Calculated properties

Formula & Space group & Case & Theory & Remark & Result \\
\hline
θ-alumina & - & oxygen vacancy defect, charge +1, spin 1/2, on the O site with 3 Al at a mean 1.83 Å, about Cs symmetry & PBEsol on HSE06 geometries & this charge is never the stable one & total spin-up minus spin-down population of the Al atoms 0.67 electrons; total spin-up minus spin-down population of the O atoms 0.33 electrons \\
(-111)-oriented monoclinic HfO2 after surface hydroxylation (2.3 × 10¹⁴ terminal and 2.3 × 10¹⁴ bridging OH groups/cm²) & - & surface O atom (bonded to H and Hf, and to Si of the adsorbate; donating an H bond to Cl; 0.1 Å above the adsorbate-free surface's top heavy atom) beside reacted SiH3Cl (split into SiH3 (on Hf and O) and Cl (on Hf)), coverage 0.76 per nm² & r²SCAN on r²SCAN+rVV10 geometries & other products may be lower & O Bader charge (ground state) -1.46 e; net Bader charge of the core-ionized oxygen atom, core-hole charge included -0.93 e \\
MoF6 & Pnma & - & rev-vdW-DF2 & has imaginary modes & maximum phonon frequency without LO-TO splitting 746 cm-1; zero-point vibrational energy 0.057 eV/atom; S_vib at 298 K per mole of formula units 205.2 J/(mol K) \\
amorphous mixed oxide of indium, gallium and zinc in the atomic proportions 1:1:2 & - & O atom (neighbours Ga at 1.89 Å (which has 4 O), Zn at 1.97 Å (5 O), Zn at 2.06 Å (4 O), In at 2.63 Å (6 O); 2.02 Å from the defect) at an O vacancy (charge +2; the missing O was bonded to 2 In and 2 Zn; nearest metals Zn at 2.0 Å, In at 2.4 Å, In at 2.4 Å, Zn at 3.0 Å and Ga at 3.4 Å) & LAK with a full core hole on r²SCAN geometries & such values missed their lab check; a learned potential made the glass; includes a lasting rearrangement of the glass & shift in the O K-edge absorption threshold with respect to the same atom without the defect -0.50 eV; centre-of-gravity shift of the O K-edge absorption spectrum with respect to the same atom in the defect-free cell -0.04 eV \\
transition state for the protolysis reaction WCl5 + (CH3)3CNH2 → W((CH3)3CNH)Cl4 + HCl in the gas phase & - & doublet path & ωB97X-D3(BJ) & - & bond-breaking W···Cl distance 2.75 Å; Mayer bond order of the breaking W–Cl bond 0.40; bond-breaking H···N distance 1.60 Å; Mayer bond order of the breaking H–N bond 0.16; interatomic distance R(W-N) of the incipient bond 1.99 Å; Mayer bond order of the incipient W···N bond 1.00 \\
otherwise Br-covered Si(001)-2×1 & - & reaction AsH3(g) → AsH2* + H* (dissociative adsorption) at the two atoms of one dimer (bare Si and bare Si), 2.36 nm² cell & r²SCAN+rVV10 & - & R(As-Si) in the transition-state geometry, new bond 2.40 Å; R(H-Si) in the transition-state geometry, new bond 2.15 Å; transition-state interatomic distance of the As–H bond broken in the reaction 1.63 Å; lower bound on the TS imaginary frequency 838 cm-1 \\
4H-silicon carbide & - & pair made of a boron atom occupying a carbon lattice site and a boron atom occupying a carbon lattice site, 4H polytype, charge +1, spin 1/2, on the quasi-cubic site of C and the quasi-cubic site of C, about C1 symmetry, nucleus: C with 4 Si at 1.88 to 1.90 Å, 3.24 Å from the atom with the most spin & hybrid DFT (HSE06) & probably depends on the cell's size & A_iso(¹³C) 4.54 MHz; anisotropic ¹³C HFC A_aniso (A∥ = A_iso + 2A_aniso) 5.41 MHz; Voronoi atomic spin population ρ 0.047 electrons; integrated s spin density inside the atomic PAW sphere 0.002 electrons; p contribution to the site's PAW-sphere spin magnetisation 0.029 electrons \\
SiO2 layer on Si(001) (model no. 2) & - & Si dangling bond (backed by three Si, a centre of the Pb family) near the interface, 1.2 Å into the Si from interface 2, total charge 0, reaction: Si-H + HF → Si-F + H2 & RPBE + transition-state theory with a kT/h prefactor & one path at one site in one model; not checked against measurements & log10 of the ZPE-corrected forward rate constant in s⁻¹ at 125 °C -4.0; log10 of the ZPE-corrected forward rate constant in s⁻¹ at 400 °C 3.1 \\
LuPt2Si & Pnma, orthorhombic & r2SCAN structure, axes c < b < a & DFT (r2SCAN) & - & Fermi velocity averaged over the Fermi surface 4.52 ×10⁵ m/s \\
Pd/Si-terminated Fe2P-type Pd2Si(0001) with one adsorbed Cl atom per cell & - & cut with its top layer 1.75 Å above the next (Pd/Si) layer, termination variant 1, 145 Å² surface cell & PBEsol + Boltzmann transport & the same calculation in r2SCAN missed its lab check on pure metals & diffusivity of surface scattering, 1 - p (0 if perfectly specular) 0.314; slope of film resistivity versus inverse thickness per surface, thick-film limit 16.28 μΩ cm nm; diffuse scattering cross-section per defect, σ_diff 36.7 Å²; Δ(ρd) at 1 defect/nm², relative to the clean surface 19.01 μΩ cm nm \\
amorphous WO3 with 4.1 × 10¹⁴ OH/cm² (model of W native oxide) & - & reaction O-[C3H9Si]* + HfCl4 → O-HfCl3* + [C3H9Si]Cl at a full inhibitor layer of (dimethylamino)trimethylsilane (bound by SiMe3(NMe2) + H* → SiC3H9* + C2H7N; 2.7 per nm²), 1.46 nm² cell & r²SCAN+rVV10 & not checked against measurements; one patch of a glass that a learned potential made & ΔE_rxn (separated reactants → adsorbed products) 0.72 eV; reaction energy between isolated reactants and isolated products 0.10 eV \\
Ge(100)-(2×1), with one H on each dimer atom & - & SiH2Cl2 adsorbed, 1.28 nm² cell & HSE06-D3(BJ)//r²SCAN+rVV10 & not checked against measurements & molecular adsorption energy (negative if bound) -0.44 eV \\